Computed values

compound & symmetry & functional & modulus of elasticity in shear [GPa] & Young's modulus [GPa] \\
\hline
LiBeAlO$_3$ & R3m & DFT (r2SCAN) & 130 & 311 \\
ZnGaPS & Pmm2 & DFT (r2SCAN) & 44 & 112 \\
Na2InBi & Fm-3m & r2SCAN+rVV10 & 21 & 51 \\
CsNiTe & Pnma & DFT (r2SCAN) & 10 & 26 \\
Ta$_2$VN$_3$ & P-62m & DFT (r2SCAN) & 190 & 474 \\
CuMg$_2$Se$_6$ & P2$_1$/c & r2SCAN+rVV10 & 27 & 69 \\
MgTi(BO3)2 & R-3 & r2SCAN+U & 96 & 239 \\
Cd$_2$Si$_3$Se$_4$S$_4$ & P-4 & DFT (r2SCAN) & 18 & 45 \\
Sr$_{11}$GaSb$_9$ & Iba2 & r2SCAN+rVV10 & 24 & 58 \\
GaAl$_5$ & P6$_3$/mmc & DFT (r2SCAN) & 26 & 72 \\
SnO & R-3 & DFT (r2SCAN) & 10 & 27 \\
ScAl$_2$C$_2$ & P-3m1 & DFT (PBEsol) & 130 & 309 \\
Ir$_2$Si & Fm-3m & DFT (LDA) & 77 & 212 \\
monoclinic Sr$_2$ScSbO$_6$ & - & DFT (r2SCAN) & 88 & 224 \\
Sc$_7$SiS$_5$ & Cmcm & DFT (r2SCAN) & 56 & 141 \\
CdBe$_3$Se$_4$ & Pmn2$_1$ & r2SCAN+rVV10 & 39 & 99 \\